{"compound": "acidic Si–O hydrolysis (cluster: Si(OSiH3)(OH)2-OSiH3, model for: SiO2, etchant: aq. H3O⁺)", "system": "with 3 extra explicit water molecules and 1 M etchant, via an associative route", "method": "r2SCAN-D4/SMD//B3LYP-D4", "remark": "this method missed its lab check; probably too high, as the hydronium must stay beside the bond", "Gibbs energy barrier at 25 °C (largest rise from the reactants or any minimum reached first) [kJ/mol]": 82.5, "log10 of the Eyring rate per bond in s⁻¹ (25 °C, 1 mol/L of etchant)": -1.7}
{"compound": "Si-N bond-breaking reaction in wet etching of silicon nitride by aqueous H3PO4 plus H3O⁺ (cluster model Si(NH2)2F-NHSiH3)", "system": "3 additional explicit water molecules, 1 M preassociated etchant, alternative associative pathway, not the lowest path found", "method": "ωB97M-V/SMD//B3LYP-D4", "remark": "this method missed its lab check; ωB97M-V's Si-N barriers are far below those from measured etch rates", "Gibbs energy barrier at 25 °C (largest rise from the reactants or any minimum reached first) [kJ/mol]": 53.6}
{"compound": "acidic Si–N hydrolysis (cluster: Si(CH3)2(NH2)-NHSiH3, model for: SiCN, etchant: aq. H3O⁺)", "system": "with 3 extra explicit water molecules and 1 M etchant, via an associative route", "method": "PBE0-D3(BJ)/SMD//B3LYP-D4", "remark": "this method missed its lab check; ωB97M-V's Si-N barriers are far below those from measured etch rates", "Gibbs energy barrier at 25 °C (largest rise from the reactants or any minimum reached first) [kJ/mol]": 47.7, "log10 of the Eyring rate per bond in s⁻¹ (25 °C, 1 mol/L of etchant)": 4.4}
{"compound": "reaction in which Br2 oxidizes the Si-Si bond of the silicon model cluster SiH2(SiH3)-SiH3 in water", "system": "+3 explicit H2O, 1 M etchant, 1-step oxidation", "method": "r2SCAN-D4/SMD//B3LYP-D4", "remark": "this method missed its lab check; a lower path may exist", "Gibbs energy barrier at 25 °C (largest rise from the reactants or any minimum reached first) [kJ/mol]": 51.8, "log10 of the Eyring rate per bond in s⁻¹ (25 °C, 1 mol/L of etchant)": 3.7}
{"compound": "HCl-induced splitting of Sc(OH)F(H2O)-OSc(OH)2(H2O) (Sc2O3 model cluster) at its Sc–O bond under aqueous conditions", "system": "3 additional H2O treated explicitly, pre-associated etchant at 1 mol dm⁻³, initial addition of the new group to the metal as an alternative to the lowest route found", "method": "ωB97M-V/SMD//B3LYP-D4", "remark": "this method missed its lab check; the vibrations don't confirm a saddle; the metal has fewer neighbors than in many solids, so may react far more easily than its film; the metal may hold too few waters; ωB97M-V's barriers on metals are below measured ones; forms with a further bridge, which can be much lower, were left out", "Gibbs energy barrier at 25 °C (largest rise from the reactants or any minimum reached first) [kJ/mol]": 64.8}
{"compound": "the aqueous cleavage of the Si-Cl bond of Si(OH)3-Cl by HF2⁻", "system": "3 further explicit waters, etchant at 1 mol/L, associative path", "method": "r2SCAN-D4/SMD//B3LYP-D4", "remark": "this method missed its lab check", "Gibbs energy barrier at 25 °C (largest rise from the reactants or any minimum reached first) [kJ/mol]": 28.0, "log10 of the Eyring rate per bond in s⁻¹ (25 °C, 1 mol/L of etchant)": 7.9}
{"compound": "Si–C bond cleavage by aqueous HF2⁻ in the low-k organosilicate cluster model Si(OSiH3)3-CH3", "system": "with 3 extra explicit water molecules and 1 M etchant, via an associative route", "method": "ωB97M-V/C-PCM//B3LYP-D4", "remark": "this method missed its lab check", "Gibbs energy barrier at 25 °C (largest rise from the reactants or any minimum reached first) [kJ/mol]": 171.1, "log10 of the Eyring rate per bond in s⁻¹ (25 °C, 1 mol/L of etchant)": -17.2}
{"compound": "the aqueous cleavage of the Si-O bond of Si(OH)3-OH by H2PO4⁻", "system": "3 further explicit waters, etchant at 1 mol/L, associative path", "method": "ωB97M-V/SMD//B3LYP-D4", "remark": "this method missed its lab check", "Gibbs energy barrier at 25 °C (largest rise from the reactants or any minimum reached first) [kJ/mol]": 58.6, "log10 of the Eyring rate per bond in s⁻¹ (25 °C, 1 mol/L of etchant)": 2.5, "log10 of the second-order Eyring rate constant per bond in L mol⁻¹ s⁻¹ (25 °C, dilute limit)": 2.5}
{"compound": "the aqueous cleavage of the Si-O bond of Si(OH)2F-OSi(OH)3 (a cluster model of SiO2) by HF with acetic acid", "system": "3 further explicit waters, etchant at 1 mol/L, its parts already together, associative path", "method": "LC-ωPBE-D3(BJ)/SMD//B3LYP-D4", "remark": "this method missed its lab check", "Gibbs energy barrier at 25 °C (largest rise from the reactants or any minimum reached first) [kJ/mol]": 41.4, "log10 of the Eyring rate per bond in s⁻¹ (25 °C, 1 mol/L of preassociated etchant)": 5.5}
{"compound": "aqueous oxidation of the Si-H bond of Si(AsH2)(SiH3)(OH)-H (a cluster model of silicon with arsenic) by peracetic acid", "system": "alternative path (not the lowest found) via multi-step oxidation, 3 extra explicit waters, 1 M etchant", "method": "PBE0-D3(BJ)/SMD//B3LYP-D4", "remark": "this method missed its lab check", "Gibbs energy barrier at 25 °C (largest rise from the reactants or any minimum reached first) [kJ/mol]": 95.9}
{"compound": "the aqueous cleavage of the Ti-O bond of Ti(OH)3-OTi(OH)3 (a cluster model of TiO2) by HF2⁻ with NH4⁺", "system": "3 further explicit waters, etchant at 1 mol/L, its parts already together, a path on which the metal first binds the new group", "method": "ωB97M-V/C-PCM//B3LYP-D4", "remark": "this method missed its lab check; the metal has fewer neighbors than in many solids, so may react far more easily than its film; the metal may hold too few waters; ωB97M-V's barriers on metals are below measured ones; forms with a further bridge, which can be much lower, were left out", "Gibbs energy barrier at 25 °C (largest rise from the reactants or any minimum reached first) [kJ/mol]": 43.8, "log10 of the Eyring rate per bond in s⁻¹ (25 °C, 1 mol/L of preassociated etchant)": 5.1}
{"compound": "HCl-induced splitting of AlF2(H2O)-OAl(OH)2(H2O) (Al2O3 model cluster) at its Al–O bond under aqueous conditions", "system": "3 extra explicit H2O, [preassociated etchant] = 1 M, via initial coordination of the entering group to the metal", "method": "LC-ωPBE-D3(BJ)/SMD//B3LYP-D4", "remark": "this method missed its lab check; the metal has fewer neighbors than in many solids, so may react far more easily than its film; the metal may hold too few waters; ωB97M-V's barriers on metals are below measured ones; forms with a further bridge, which can be much lower, were left out", "Gibbs energy barrier at 25 °C (largest rise from the reactants or any minimum reached first) [kJ/mol]": 45.1, "log10 of the Eyring rate per bond in s⁻¹ (25 °C, 1 mol/L of preassociated etchant)": 4.9}
{"compound": "reaction of SiH(OH)2-NHSiH3 (SiN cluster model) with liquid water to break the Si-N bond", "system": "3 additional explicit water molecules, pure water, associative pathway, not the lowest one found", "method": "r2SCAN-D4/SMD//B3LYP-D4", "remark": "this method missed its lab check; ωB97M-V's Si-N barriers are far below those from measured etch rates", "Gibbs energy barrier at 25 °C (largest rise from the reactants or any minimum reached first) [kJ/mol]": 70.5}
{"compound": "aqueous cleavage of the Ti-N bond of Ti(OOH)(OH)2-NHTi(OH)3 (a cluster model of titanium nitride in peroxide) by H3PO4", "system": "3 additional explicit water molecules, 1 M etchant, pathway in which the metal first binds the incoming group", "method": "r2SCAN-D4/SMD//B3LYP-D4", "remark": "this method missed its lab check; the metal has fewer neighbors than in many solids, so may react far more easily than its film; the metal may hold too few waters; ωB97M-V's barriers on metals are below measured ones; forms with a further bridge, which can be much lower, were left out", "Gibbs energy barrier at 25 °C (largest rise from the reactants or any minimum reached first) [kJ/mol]": 42.9, "log10 of the Eyring rate per bond in s⁻¹ (25 °C, 1 mol/L of etchant)": 5.3}
{"compound": "reaction in which the HF2⁻ anion in water splits the Si–N bond of Si(OH)-NH at one vertex of a Si4(NH)6 cage mimicking silicon nitride (all other vertices bearing H)", "system": "with 3 extra water molecules treated explicitly, 1 mol L⁻¹ etchant, direct pathway involving no adduct", "method": "PBE0-D3(BJ)/SMD//B3LYP-D4", "remark": "this method missed its lab check; ωB97M-V's Si-N barriers are far below those from measured etch rates", "Gibbs energy barrier at 25 °C (largest rise from the reactants or any minimum reached first) [kJ/mol]": 35.8, "log10 of the Eyring rate per bond in s⁻¹ (25 °C, 1 mol/L of etchant)": 6.5}
{"compound": "aqueous cleavage of the Hf-O bond of Hf(OH)3-OTi(OH)3 (a cluster model of doped or mixed HfO2) by water", "system": "model with 3 extra explicit waters, bond hydrolysis in pure water", "method": "PBE0-D3(BJ)/SMD//B3LYP-D4", "remark": "this method missed its lab check; the metal has fewer neighbors than in many solids, so may react far more easily than its film; the metal may hold too few waters; ωB97M-V's barriers on metals are below measured ones; forms with a further bridge, which can be much lower, were left out", "Gibbs energy barrier at 25 °C (largest rise from the reactants or any minimum reached first) [kJ/mol]": 66.9, "log10 of the Eyring rate per bond in s⁻¹ (25 °C, in pure water)": 1.1}
{"compound": "aqueous cleavage of the Si-O bond of Si(OH)-O at a bridgehead of the cage Si(OSiH2O)3SiH (a cluster model of SiO2) by acid hydrolysis with H3O⁺", "system": "extra explicit waters: 3, etchant: 1 M, mechanism: associative, path: alternative to the lowest found", "method": "PBE0-D3(BJ)/SMD//B3LYP-D4", "remark": "this method missed its lab check; probably too high, as the hydronium must stay beside the bond", "Gibbs energy barrier at 25 °C (largest rise from the reactants or any minimum reached first) [kJ/mol]": 95.1}
{"compound": "Ge–O bond breaking mediated by two HF in the GeO2 model compound Ge(OH)3-OGe(OH)3 in water", "system": "3 additional explicit water molecules, 1 M preassociated etchant, alternative associative pathway, not the lowest path found", "method": "ωB97M-V/C-PCM//B3LYP-D4", "remark": "this method missed its lab check", "Gibbs energy barrier at 25 °C (largest rise from the reactants or any minimum reached first) [kJ/mol]": 54.5}
{"compound": "the aqueous cleavage of the Ga-As bond of Ga(OH)2(H2O)-AsH2 (a cluster model of GaAs) by water (helped by NH3)", "system": "3 further explicit waters, etchant at 1 mol/L, hydrolysis", "method": "ωB97M-V/SMD//B3LYP-D4", "remark": "this method missed its lab check; the metal has fewer neighbors than in many solids, so may react far more easily than its film; the metal may hold too few waters; ωB97M-V's barriers on metals are below measured ones", "Gibbs energy barrier at 25 °C (largest rise from the reactants or any minimum reached first, even off the path) [kJ/mol]": 90.2, "log10 of the Eyring rate per bond in s⁻¹ (25 °C, 1 mol/L of etchant)": -3.0}
{"compound": "Si–O bond cleavage in Si(OH)2F-OSiH3 (a cluster model of SiO2) by aqueous NH2OH attacking through its O atom", "system": "extra explicit waters: 3, etchant: 1 M, mechanism: associative, path: alternative to the lowest found", "method": "PBE0-D3(BJ)/SMD//B3LYP-D4", "remark": "this method missed its lab check", "Gibbs energy barrier at 25 °C (largest rise from the reactants or any minimum reached first) [kJ/mol]": 79.0}
{"compound": "the aqueous cleavage of the Si-N bond of Si(NHSiH3)3-NH2 (a cluster model of silicon nitride) by water", "system": "3 further explicit waters, in pure water, associative path", "method": "DLPNO-CCSD(T)/CBS//B3LYP-D4 plus ωB97M-V/SMD solvation", "remark": "this method missed its lab check; ωB97M-V's Si-N barriers are far below those from measured etch rates", "Gibbs energy barrier at 25 °C (largest rise from the reactants or any minimum reached first) [kJ/mol]": 97.3, "log10 of the Eyring rate per bond in s⁻¹ (25 °C, in pure water)": -4.3}
{"compound": "reaction [Ga(OH)3–OSi(OH)3]⁻(aq) + HCl(aq) (Ga–O cleavage, Ga silicate cluster model)", "system": "3 extra explicit H2O, [preassociated etchant] = 1 M, via initial coordination of the entering group to the metal", "method": "ωB97M-V/SMD//B3LYP-D4", "remark": "this method missed its lab check; the metal has fewer neighbors than in many solids, so may react far more easily than its film; the metal may hold too few waters; ωB97M-V's barriers on metals are below measured ones; forms with a further bridge, which can be much lower, were left out", "Gibbs energy barrier at 25 °C (largest rise from the reactants or any minimum reached first) [kJ/mol]": 43.8, "log10 of the Eyring rate per bond in s⁻¹ (25 °C, 1 mol/L of preassociated etchant)": 5.1}
{"compound": "splitting of the Si–O linkage of Si(OSiH3)2(NH2)-OSiH3 (a molecular model of silicon oxynitride) by a molecule of HF in aqueous media", "system": "extra explicit waters: 3, etchant: 1 M, mechanism: associative, path: alternative to the lowest found", "method": "PBE0-D3(BJ)/SMD//B3LYP-D4", "remark": "this method missed its lab check; the vibrations don't confirm a saddle", "Gibbs energy barrier at 25 °C (largest rise from the reactants or any minimum reached first) [kJ/mol]": 41.5}
{"compound": "acidic Si–N hydrolysis (cluster: Si(NH2)3-N(CH3)SiH3, model for: SiCN, etchant: aq. H3O⁺)", "system": "3 additional H2O treated explicitly, etchant at 1 mol dm⁻³, associative route as a second alternative to the lowest found", "method": "r2SCAN-D4/SMD//B3LYP-D4", "remark": "this method missed its lab check; ωB97M-V's Si-N barriers are far below those from measured etch rates", "Gibbs energy barrier at 25 °C (largest rise from the reactants or any minimum reached first) [kJ/mol]": 57.2}
{"compound": "HF-induced splitting of Si(OSiH3)2(OH)-OSiH3 (SiO2 model cluster) at its Si–O bond under aqueous conditions", "system": "with 3 extra explicit water molecules and 1 M etchant, via an associative route", "method": "PBE0-D3(BJ)/SMD//B3LYP-D4", "remark": "this method missed its lab check", "Gibbs energy barrier at 25 °C (largest rise from the reactants or any minimum reached first) [kJ/mol]": 63.3, "log10 of the Eyring rate per bond in s⁻¹ (25 °C, 1 mol/L of etchant)": 1.7}
{"compound": "aqueous cleavage of the Si-C bond of Si(OH)3-CH2SiH3 (a cluster model of SiC or SiCO) by two HF", "system": "3 further explicit waters, etchant at 1 mol/L, its parts already together, an alternative to the lowest path found, dissociative path", "method": "ωB97M-V/C-PCM//B3LYP-D4", "remark": "this method missed its lab check; rough, as a constrained structure stands in for a saddle", "Gibbs energy barrier at 25 °C (largest rise from the reactants or any minimum reached first) [kJ/mol]": 175.1}
{"compound": "the aqueous cleavage of the Ge-Ge bond of GeH2(GeH3)-GeH3 (a cluster model of germanium) by water (helped by ethylenediamine)", "system": "3 further explicit waters, etchant at 1 mol/L, direct path with no adduct", "method": "LC-ωPBE-D3(BJ)/SMD//B3LYP-D4", "remark": "this method missed its lab check; ωB97M-V's barriers for Ge and SiGe are far above those from measured etch rates", "Gibbs energy barrier at 25 °C (largest rise from the reactants or any minimum reached first) [kJ/mol]": 130.3, "log10 of the Eyring rate per bond in s⁻¹ (25 °C, 1 mol/L of etchant)": -10.0}
{"compound": "aqueous Hf–N bond cleavage by H2O2 (O–O bond intact) in the Hf(OH)3-NHHf(OH)3 cluster model of an oxidized hafnium nitride surface", "system": "3 additional explicit water molecules, 1 M etchant, pathway in which the metal first binds the incoming group", "method": "LC-ωPBE-D3(BJ)/SMD//B3LYP-D4", "remark": "this method missed its lab check; the metal has fewer neighbors than in many solids, so may react far more easily than its film; the metal may hold too few waters; ωB97M-V's barriers on metals are below measured ones; forms with a further bridge, which can be much lower, were left out", "Gibbs energy barrier at 25 °C (largest rise from the reactants or any minimum reached first) [kJ/mol]": 63.0, "log10 of the Eyring rate per bond in s⁻¹ (25 °C, 1 mol/L of etchant)": 1.8}
{"compound": "aqueous cleavage of the Si-O bond of Si(OSi(OH)3)2(OH)-OSi(OH)3 (a cluster model of SiO2) by HF2⁻", "system": "with 3 extra explicit water molecules and 1 M etchant, via an associative route", "method": "ωB97M-V/SMD//B3LYP-D4", "remark": "this method missed its lab check", "Gibbs energy barrier at 25 °C (largest rise from the reactants or any minimum reached first) [kJ/mol]": 52.1, "log10 of the Eyring rate per bond in s⁻¹ (25 °C, 1 mol/L of etchant)": 3.7, "log10 of the second-order Eyring rate constant per bond in L mol⁻¹ s⁻¹ (25 °C, dilute limit)": 5.3}
{"compound": "HCl-induced splitting of SiF3-OSiH3 (SiO2 model cluster) at its Si–O bond under aqueous conditions", "system": "associative mechanism, 3 additional explicit waters, preformed etchant complex at 1 mol/L", "method": "r2SCAN-D4/SMD//B3LYP-D4", "remark": "this method missed its lab check", "Gibbs energy barrier at 25 °C (largest rise from the reactants or any minimum reached first) [kJ/mol]": 79.3, "log10 of the Eyring rate per bond in s⁻¹ (25 °C, 1 mol/L of preassociated etchant)": -1.1}
{"compound": "the aqueous cleavage of the Ge-O bond of GeF3-OSiH3 (a cluster model of SiGe's oxide) by HF", "system": "3 further explicit waters, etchant at 1 mol/L, associative path", "method": "r2SCAN-D4/SMD//B3LYP-D4", "remark": "this method missed its lab check", "Gibbs energy barrier at 25 °C (largest rise from the reactants or any minimum reached first) [kJ/mol]": 42.1, "log10 of the Eyring rate per bond in s⁻¹ (25 °C, 1 mol/L of etchant)": 5.4}
{"compound": "the aqueous cleavage of the Al-N bond of Al(OH)2(H2O)-NHAl(OH)2(H2O) (a cluster model of AlN) by H2O2 (keeping its O-O bond)", "system": "3 further explicit waters, etchant at 1 mol/L, a path on which the metal first binds the new group", "method": "r2SCAN-D4/SMD//B3LYP-D4", "remark": "this method missed its lab check; the metal has fewer neighbors than in many solids, so may react far more easily than its film; the metal may hold too few waters; ωB97M-V's barriers on metals are below measured ones; forms with a further bridge, which can be much lower, were left out", "Gibbs energy barrier at 25 °C (largest rise from the reactants or any minimum reached first) [kJ/mol]": 58.1, "log10 of the Eyring rate per bond in s⁻¹ (25 °C, 1 mol/L of etchant)": 2.6}